[r2SCAN+rVV10] Pt(111)/wz-Al₀.₆₇Sc₀.₃₃N(0001)/Pt(111) heterostructure under short-circuit conditions, 8 cation planes thick, ordered alloy with zigzag chains of the rarer cation, fcc Pt strained to fit the film, abrupt single-domain model, with 2/3 N added for each outermost cation at its top interface, polarized toward the top interface, at the interface that the polarization points away from (remark: not checked against measurements): areal density of Al(film)–Pt(electrode) contacts = 21.7 per nm², shortest contact distance between film Al and electrode Pt atoms = 3.03 Å, mean separation of film Al and electrode Pt atoms in contact across the interface = 3.05 Å